First-principles data

O at an interstitial site of the asymmetric 104° (2 -3 5)/(-1 0 -1) grain boundary in NiSi with the MnP structure (MLFF-screened site, rank 2 out of 156 counting from the most stable, areal solute concentration 0.79 atoms/nm²) was studied in PBEsol (remark: not checked against measurements; may depend on the cell's size), where its energy of segregation from the most favourable site in bulk NiSi (negative if exothermic) equals -2.63 eV.